[RPBE on r2SCAN geometries] MoSi2 in I4/mmm, Os migration by the interstitial mechanism (remark: not checked against measurements; may not be converged with the cell's size): highest saddle-point energy along the Os diffusion path relative to bulk Os = 8.08 eV